DFT results

Within r2SCAN+rVV10, WF6 adsorbate on a dried a-SiO2 slab with strained, exposed Si and 1.4 free OH groups/nm² (adsorbed as the whole molecule, 0.69 per square nanometre) (remark: one small patch, and a learned potential made the glass; the surface is metastable, as it has a lower form; at best metastable, as a reacted form is lower in r2SCAN+rVV10) is found to have a shortest adsorbate-surface W(ads)···O(surf) contact (non-bonded) of 3.57 Å and a largest-magnitude change in W-F bond length on adsorption (signed) of 0.008 Å.